First-principles data

| compound | space group | case | functional | remark | mean atomic volume [Å³ per atom] |
|---|---|---|---|---|---|
| VCSi | Fdd2 | at 1.5 GPa | PET-OMAD-S (machine-learned potential) | doubtful: it relaxed to a cell whose proportions differ from the given one's by over 8% | 10 |